4H-silicon carbide, nearest-neighbor P_Si–Cl_C pair, 4H polytype, charge -1, spin 1/2, on the hexagonal site of C and the quasi-cubic site of Si, about C1 symmetry, nucleus: C with 4 Si at 1.88 to 1.90 Å, 4.42 Å from the atom with the most spin by DFT-HSE06 -> smallest-magnitude principal component of the carbon-13 HFC tensor 24.1 MHz, ¹³C hyperfine tensor eigenvalue with the second-largest absolute value 24.2 MHz, A(¹³C) principal value (largest in magnitude) 28.6 MHz, core-polarization correction to the ¹³C Fermi-contact hyperfine coupling -0.95 MHz